Computed values

compound; symmetry; system; method; remark; result
pre-reactive complex for gas-phase ligand exchange between AlH(CH₃)₂ and SiH₂I₂ to form Al(CH₃)₂I and SiH₃I; -; singlet; ωB97X-D3(BJ); -; "Al–H distance (bond broken in the reaction) 1.61 angstrom; Al-H MBO (bond broken on reaction) 0.83; Si–I distance (bond broken in the reaction) 2.45 angstrom; Si-I MBO (bond broken on reaction) 1.03; Al–I separation for the bond created by the reaction 2.84 angstrom; Al–I Mayer BO (bond made in the reaction) 0.32"
hexagonal indium nitride; -; Naᵢ; r²SCAN; -; Q_Bader(Na), q = +1 0.80 e
AlCl3 adsorbed on α-quartz SiO2(10-10) with 7.6 vicinal silanols per nm²; -; coverage 0.76 per nm², intact; HSE06-D3//r2SCAN+rVV10; "the same calculation in r2SCAN+rVV10 missed its lab check; counts from the monomer, though the vapour can be largely dimers"; E_ads (negative for stable adsorption) -1.82 eV
W (tungsten); Im-3m; free-standing (110) slab, 0.67 nm thick,, 3 atomic layers, with 7 O atoms/nm² adsorbed in an ordered layer on the top face, 300 K, current along [001]; RPBE on rescaled r2SCAN geometries; not checked against measurements; "ballistic electrical conductance per unit transverse length 7.91 G₀/nm; ballistic conductance per unit cross-sectional area 0.904 ×10¹⁵ S/m²; specific ballistic conductance (G/A) divided by its bulk value 1.00; relative conductivity σ/σ_bulk (constant-τ approximation, same τ for both) 0.621; ballistic conductance relative to the clean film along the same crystal direction 0.691"
Si(100)(2×1)-Br, one Br atop each dimer atom; -; "etch step (*Si)2SiBr2 + F(g) → (*Si)SiBr2F + *Si• (F• breaking the Si-Si back bond; once the site has reacted with 1 Br2), 1.18 nm² cell"; r2SCAN+rVV10; "includes the strain of a crowded layer; its electronic state is in doubt; one ligand starts as a bridge to another atom; other bonds change too"; ΔE_ZPE for the reaction, from isolated reactants to product 0.06 eV
polar orthorhombic (Pca21) HfO₂ with Ce on 6.25% of the cation sites; -; (001) film at -3% biaxial strain, one quasi-random Hf30Ce2O64 cell, lowest unconstrained path found for polarization reversal in 32 formula units; PBEsol; "not checked against measurements; the path passes a structure below both polar states"; barrier height for polarization switching 34.3 meV per formula unit
wurtzite Al0.67Sc0.33N with Si on 2.08% of the cation sites and C on 2.08% of the anion sites; -; stress-free, one quasi-random Al31Sc16SiCN47 cell; r²SCAN; the same calculation in r2SCAN+rVV10 missed its lab check; "ε_∞ perpendicular to c 5.02; high-frequency dielectric constant parallel to the c axis 5.27"
amorphous Ta₂O₅ with 4.7 OH/nm²; -; "HfCl4 adsorbed on a full inhibitor layer of butylphosphonic acid (bound by BuPO3H2 + OH* → PC4H10O3* + H2O; 4.7 per nm²), less one molecule per cell,, 1.27 nm² cell"; optB88-vdW//r2SCAN+rVV10; "not checked against measurements; includes a rearrangement of the surface; one patch of a glass that a learned potential made; the reference layer relaxed to a lower form; the slab has a lower form"; molecular adsorption energy (negative if bound) -1.65 eV
H_O in orthorhombic Hf₀.₅Zr₀.₅O₂ between TiN(111) electrodes with 5.6 extra O per nm²; -; 1.2 Å from the electrode's outer plane at interface 2, at a site bonded to 3 Ti + 1 Zr, 6.3×10¹³ per cm²; HSE06; "one site in one model; run without spin"; "number of electrons transferred from the defect to the electrode (Bader) 0.37; hydrogen Bader charge -0.78 e"
silicon solute at the Σ11[1-10](113) symmetrical tilt grain boundary in face-centered cubic rhodium; -; one solute atom per 0.84 nm²; RPBE; only its sign in r2SCAN was checked against measurements; change in ideal work of separation per segregant atom, Rice-Wang thermodynamic model, segregant remaining at its as-fractured site (negative if embrittling) -0.44 eV
polar orthorhombic (Pca21) ZrO2 with uncompensated vacancies on 1.56% of the O sites; -; stress-free, Zr32O63 cell; r²SCAN; not checked against measurements; computed E_g (counting any defect levels) 1.67 eV
hydrogen–antimony neutral-atom pair in isolation; -; lowest electronic state found, classical scattering by the repulsive part of the potential, H striking Sb at rest, by laboratory energy; scalar-relativistic r2SCAN; not checked against measurements; "nuclear stopping cross section per target atom at a projectile energy of 101 eV 1.94 eV Å²; nuclear stopping cross section per target atom at a projectile energy of 302 eV 2.71 eV Å²; nuclear stopping cross section per target atom at a projectile energy of 1008 eV 3.34 eV Å²; nuclear stopping cross section per target atom at a projectile energy of 3025 eV 3.22 eV Å²"
Mo(HCl)(NH)Cl₂_ads → Mo(NH)Cl₂_ads + HCl_ads on Mo₂N(001) (β phase, Mo/N surface termination); -; -; harmonic transition-state theory on rev-vdW-DF2; this method missed its lab check on barriers; "log₁₀ of the forward rate constant k_f (s⁻¹) at 200 °C 11.1; log₁₀ of the forward rate constant k_f (s⁻¹) at 300 °C 11.5; log₁₀ of the forward rate constant k_f (s⁻¹) at 400 °C 11.9; base-10 logarithm of the per-site reverse rate constant in s⁻¹ at 300 °C and unit coverages 9.1"
HfO2; Pca21; C on O's site next to Si on Hf's site, in its lowest form at each charge; r²SCAN; not checked against measurements; "lowest eigenvalue of the elastic dipole tensor in charge state -2, with the Fermi level at the VBM (positive for lattice expansion) -5.8 eV; elastic dipole P_mid (intermediate eigenvalue, positive for outward expansion of the crystal), charge -2, E_F = VBM 9.4 eV; P_1 in the -2 charge state for E_F = E_v (elastic dipole principal values ordered P_1 ≥ P_2 ≥ P_3, positive for dilatation of the crystal) 16.5 eV"
H₂O(ads) → OH(ads) + H(ads) on Ru(0001) at an O precoverage of 11.8 nm⁻²; -; 1.02 nm² cell; optB88-vdW//rev-vdW-DF2; "not checked against measurements; the layer rearranges into a higher form than its reference, and a lower one may exist"; ΔE_rxn (species adsorbed separately) 0.92 eV
D0a Cu₃Al; -; with the a axis shorter than b; PBEsol + Boltzmann transport; the same calculation in r2SCAN missed its lab check; "electron mean free path λ along a at 295 K, from the ρλ product and the phonon-limited resistivity 19.5 nm; b-axis electron mean free path at 295 K, ρλ/ρ_ph 16.2 nm; EMFP at 295 K, ∥ c (ρλ product / phonon-limited resistivity) 15.1 nm; a-axis electron mean free path at 295 K (current-weighted average) 21.0 nm; electron mean free path along [010], weighted by contribution to the current, at 295 K 18.7 nm; current-weighted electron MFP along c at 295 K 17.3 nm"
amorphous In-Zn mixed oxide with a molar In-to-Zn ratio of 1:5; -; O atom (neighbours Zn at 1.90 Å (which has 4 O), Zn at 1.92 Å (4 O), Zn at 1.96 Å (4 O), In at 2.22 Å (5 O)), defect-free, quenched sample 1; HSE06 ΔSCF on r2SCAN geometries; "not checked against measurements; a learned potential made the glass"; ΔBE(O 1s) relative to the O mean in the defect-free film 0.68 eV
amorphous Si3N4 with 4.3 NH2 and 4.3 NH per nm²; -; "reaction [C2F3O2]* + MoO2Cl2 → Cl* + [C2F3O2]MoO2Cl at a full inhibitor layer of CF3COOH (bound by CF3COOH + NH2* → C2O2F3* + NH3; 3.4 per nm²), 1.16 nm² cell"; ωB97M-V//r2SCAN+rVV10; "not checked against measurements; its edge-sharing tetrahedra may be unusually reactive; one patch of a glass that a learned potential made; the slab has a lower form"; "transition-state energy referenced to the reactants at infinite separation 1.24 eV; barrier height measured from the adsorbed state 2.06 eV; ΔE_r for forming the adsorbed products from the non-interacting reactants 0.23 eV; reaction energy to the fully separated products, referenced to the separated reactants 0.78 eV"
SiC (silicon carbide); F-43m; interstitial Li at the (110) antiphase boundary, after sliding sideways from the ideal structure, charge +1; r²SCAN; not checked against measurements; "segregation energy for the most stable site in the planar fault, with negative values meaning binding 0.349 eV; minimum segregation energy among sites near the fault, negative if attractive -0.036 eV"
decomposition of adsorbed Al(CH₃)₂ClF to adsorbed Al(CH₃)ClF and adsorbed CH₃ on Al/Ir-terminated IrAl(110); -; -; r2SCAN+rVV10//rev-vdW-DF2; "the same calculation in rev-vdW-DF2 missed its lab check; the saddle has no imaginary mode on a rigid slab; the barrier may be too low, as DFT didn't follow the whole path; the top lies below the separated reactants or products"; activation energy from the adsorbed reactant -0.04 eV
hydrogen interstitial in melt-quenched amorphous InGaZnO₄ (270 K/ps); -; mean over O sites bonded to 1 In + 2 Zn; r²SCAN; "a learned potential made the glass; not checked against measurements"; ΔE relative to the O-site average, q = +1 -0.63 eV
the aqueous cleavage of the Si-H bond of SiH3-H by HF; -; 3 further explicit waters, etchant at 1 mol/L, associative path; DLPNO-CCSD(T)/CBS//B3LYP-D4 plus ωB97M-V/SMD solvation; this method missed its lab check; "free energy of activation ΔG_act (25 °C, max. rise from reactants or any prior minimum) 97.0 kJ mol⁻¹; log10 of the Eyring rate constant per bond (s⁻¹) at 25 °C and 1 M etchant -4.2"
CH₃N(CH)CH adsorbed on the Mo (110) facet; -; -; RPBE//rev-vdW-DF2; the same calculation in rev-vdW-DF2 missed its lab check; E_f [CH₄(g)/NH₃(g)/H₂(g) reference] 3.82 eV
Al-doped polar orthorhombic Hf₀.₅Zr₀.₅O₂ (Pca2₁) with Al on 6.25% of cation sites and charge-compensating vacancies on 1.56% of O sites; -; (001) film at 0% biaxial strain, one quasi-random Hf15Zr15Al2O63 cell, single domain, axis 1 the long one and 3 along the polarization as counted from fluorite; r²SCAN; not checked against measurements; "stiffness tensor element c11 308 GPa; stiffness tensor element c22 387 GPa; stiffness tensor element c33 398 GPa; stiffness tensor element c23 132 GPa; stiffness tensor element c13 92 GPa; stiffness tensor element c12 121 GPa"